With r²SCAN with HSE06 band edges, we obtain for a gadolinium substitutional on lanthanum (Gd(La)) in rhombohedral lanthanum aluminium oxide (remark: a lower state may be missing) an only stable charge of 0.00 e.